amorphous InGaZnO4, O atom (bonded to 1 In and 3 Zn; 3.39 Å from the defect) at an O vacancy holding one H (charge +1; as H on metal; the missing O was bonded to 2 In, 1 Ga and 1 Zn; nearest metals In at 2.0 Å, Zn at 2.1 Å, Ga at 2.2 Å, In at 2.8 Å and Zn at 3.2 Å) by r2SCAN (remark: not checked against measurements; a learned potential made the glass; without the cell's charged background, about 0.2 eV higher per unit of positive charge; with the core hole its sign may differ) → initial-state chemical shift of the O 1s binding energy from its mean in the defect-free film 0.30 eV, change in the atom's initial-state O 1s binding energy on introducing the defect 0.19 eV